Q: What does SevenNet-l3i5+D3(BJ) (machine-learned potential) give for orthorhombic InAlPSb (Pmm2) (under biaxial strain of +0.75% in the (010) plane)?
A: The strain energy per atom is 1.081 meV/atom and the avg. in-plane stress (+ = tension) is 0.851 GPa.

Q: What does r²SCAN give for an isolated sheet of Bi3SbTe6 (strained +3.2% along both in-plane axes)?
A: The m_e* is 0.10 m_e.